First-principles data

CdGa4Sb4S (R3m) | r²SCAN | CBM effective mass: 0.04 m₀
ScAgSe2 (R-3m) | LAK | CBM effective mass: 1.07 m₀